DFT results

1. gaseous BH2(NH2), name: aminoborane: B2GP-PLYP-D3(BJ)//ωB97X-D3(BJ) (remark: not checked against measurements) adiabatic ionization energy 10.43 eV
2. gaseous AlH(iBu), name: hydrido(isobutyl)aluminium: PBE0-D3(BJ)//ωB97X-D3(BJ) adiabatic ionization energy 6.17 eV
3. gaseous CClBr2I, name: dibromochloroiodomethane: r²SCAN-D4//ωB97X-D3(BJ) (remark: not checked against measurements; the ion is at best metastable) AIE (cation rearranges) 9.29 eV
4. gaseous SiCl3(PMe3), name: trichloro(trimethylphosphine)silicon: ωB97M-V//ωB97X-D3(BJ) (remark: not checked against measurements) adiabatic ionization energy 4.78 eV
5. gaseous SiF3, name: silicon trifluoride: r²SCAN-D4//ωB97X-D3(BJ) adiabatic ionization energy 9.25 eV
6. gaseous CFClBr, name: bromochlorofluoromethyl radical: r²SCAN-D4//ωB97X-D3(BJ) adiabatic ionization energy 8.12 eV
7. gaseous YH(NH2), name: amidohydridoyttrium: ωB97M-V//ωB97X-D3(BJ) (remark: not checked against measurements) adiabatic ionization energy 5.70 eV
8. gaseous CBr3, name: tribromomethyl radical: B2GP-PLYP-D3(BJ)//ωB97X-D3(BJ) adiabatic ionization energy 7.74 eV
9. gaseous TiF3(CO), name: carbonyltrifluorotitanium: ωB97M-V//ωB97X-D3(BJ) (remark: not checked against measurements) adiabatic ionization energy 8.30 eV
10. gaseous Al(CH2SiMe3)Cl2, name: dichloro(trimethylsilylmethyl)aluminium: r²SCAN-D4//ωB97X-D3(BJ) (remark: not checked against measurements) AIE (cation rearranges) 8.70 eV, EA_ad 1.02 eV, anion vertical detachment energy 2.07 eV
11. gaseous FeI3, name: iron triiodide: ωB97M-V//ωB97X-D3(BJ) (remark: not checked against measurements; unsure, as CCSD(T) disagrees) AIE (cation rearranges) 8.75 eV, EA_ad 4.51 eV
12. gaseous [CuCl]2, name: copper monochloride dimer: ωB97M-V//ωB97X-D3(BJ) (remark: not checked against measurements) adiabatic ionization energy 8.99 eV, vertical electron affinity 0.49 eV, adiabatic EA with rearrangement of the anion 1.58 eV, VDE of the anion after isomerisation 2.26 eV
13. gaseous GaH2(NEt2), name: (diethylamido)dihydridogallium: B2GP-PLYP-D3(BJ)//ωB97X-D3(BJ) (remark: not checked against measurements) adiabatic ionization energy 7.71 eV
14. gaseous FCO, name: fluoroformyl radical: CCSD(T)//ωB97X-D3(BJ) adiabatic ionization energy 9.31 eV
15. gaseous GeOCl2, name: dichlorooxogermanium: PBE0-D3(BJ)//ωB97X-D3(BJ) (remark: not checked against measurements) adiabatic ionization energy 10.24 eV, vertical electron affinity 1.09 eV, EA_ad 2.61 eV, anion vertical detachment energy 3.77 eV
16. gaseous GaCl2(NH2), name: amidodichlorogallium: PBE0-D3(BJ)//ωB97X-D3(BJ) (remark: not checked against measurements) adiabatic ionization energy 9.70 eV, EA_ad 1.17 eV, anion vertical detachment energy 2.68 eV
17. gaseous GaCl(SMe), name: chloro(methanethiolato)gallium: ωB97M-V//ωB97X-D3(BJ) (remark: not checked against measurements) adiabatic ionization energy 7.37 eV
18. gaseous AlH2(SMe2), name: (dimethyl sulfide)dihydridoaluminium: ωB97M-V//ωB97X-D3(BJ) (remark: not checked against measurements) adiabatic ionization energy 5.38 eV
19. gaseous SiHFI, name: fluoroiodosilyl radical: ωB97M-V//ωB97X-D3(BJ) adiabatic ionization energy 7.65 eV
20. gaseous YI(OH), name: hydroxoiodoyttrium: ωB97M-V//ωB97X-D3(BJ) (remark: not checked against measurements) adiabatic ionization energy 6.04 eV
21. gaseous BI2, name: boron diiodide: r²SCAN-D4//ωB97X-D3(BJ) adiabatic ionization energy 6.91 eV
22. gaseous SnCl3(OSiH3), name: trichloro(siloxo)tin: B2GP-PLYP-D3(BJ)//ωB97X-D3(BJ) (remark: not checked against measurements; the ion is at best metastable) adiabatic ionization energy 10.62 eV
23. gaseous LaCl2Br, name: bromodichlorolanthanum: ωB97M-V//ωB97X-D3(BJ) (remark: not checked against measurements) adiabatic ionization energy 9.74 eV, vertical electron affinity 1.32 eV, EA_ad 1.41 eV, anion vertical detachment energy 1.54 eV
24. gaseous Ru(NH2)3, name: triamidoruthenium: r²SCAN-D4//ωB97X-D3(BJ) (remark: not checked against measurements; a ground state's spin is unsure) adiabatic ionization energy 7.37 eV
25. gaseous α-terpinene, name: 1-isopropyl-4-methyl-1,3-cyclohexadiene: r²SCAN-D4//ωB97X-D3(BJ) adiabatic ionization energy 7.02 eV
26. gaseous OsS3, name: osmium trisulfide: B2GP-PLYP-D3(BJ)//ωB97X-D3(BJ) (remark: not checked against measurements; spin-contaminated) adiabatic ionization energy 9.61 eV
27. gaseous RhBr4, name: rhodium tetrabromide: ωB97M-V//ωB97X-D3(BJ) (remark: not checked against measurements) adiabatic ionization energy 9.37 eV, vertical electron affinity 4.15 eV
28. gaseous CH2OH, name: hydroxymethyl radical: CCSD(T)//ωB97X-D3(BJ) adiabatic ionization energy 7.51 eV
29. gaseous Ni(CO)2(N2), name: dicarbonyl(dinitrogen)nickel: B2GP-PLYP-D3(BJ)//ωB97X-D3(BJ) (remark: not checked against measurements; the double hybrid and the other functionals disagree) adiabatic ionization energy 9.26 eV
30. gaseous BFCl, name: chlorofluoroboron: ωB97M-V//ωB97X-D3(BJ) adiabatic ionization energy 7.73 eV
31. gaseous CH3CHNH2: ωB97M-V//ωB97X-D3(BJ) (remark: not checked against measurements) adiabatic ionization energy 5.63 eV
32. gaseous ScCl, name: scandium monochloride: B2GP-PLYP-D3(BJ)//ωB97X-D3(BJ) (remark: not checked against measurements; a ground state's spin is unsure) adiabatic ionization energy 6.51 eV, vertical electron affinity 0.98 eV, EA_ad 1.12 eV